DFT results

We ran HSE06 on tetragonal SrCu2SiTe4 (space group I-42m) and found that its formation energy from the elements is -0.57 eV per atom.
When rhombohedral Mg3BeSi2O8 (space group R3) is calculated with r2SCAN, the formation energy from the elements is -3.03 eV per atom.
We ran HSE06 on monoclinic AlTa7O19 (space group C2/m) and found that its formation energy from the elements is -2.95 eV per atom.
When tetragonal Nb2FeOsSb2 (space group P-4m2) is calculated with r2SCAN, the formation energy from the elements is -0.30 eV per atom.